Task: estimate the LDA result for Lu1 Se4 Ta1 (C2/c, monoclinic) (remark: doubtful: it includes the strain energy of another functional's geometry).
Answer: heat of formation -1.03 eV/atom